DFT results

When a surface O atom (bonded to 2 Zr, and to Si of the adsorbate; 0.1 Å above the adsorbate-free surface's top heavy atom) beside reacted trisilylamine (split into SiH3 (on O) and H6NSi2 (on Zr)) on bare monoclinic-phase ZrO2 (-111) substrate (0.75 nm⁻² coverage) is calculated with r2SCAN+rVV10 (remark: other products may be lower), the distance from O to its nearest bonded Zr neighbour is 2.20 Å, the maximum O–Zr bond length is 2.21 Å and the O(surface)-Si(adsorbate) bond distance is 1.64 Å.